DFT results

ZnPbP₈ in P4/nmm, temperature: 600, bands: hse06, carriers: holes, doping: 19 / strained cells' levels (r2SCAN, without spin-orbit coupling) / deformation potential E_def of the valence band: 1.4 eV